Computed values

Task: estimate the LDA result for a (010)-oriented surface of orthorhombic Al$_3$GaInSb$_5$ in Imm2, no. 44 (4.4 Å thin film) (remark: doubtful: it includes the strain energy of another functional's geometry).
Answer: surface energy σ 0.56 J/m²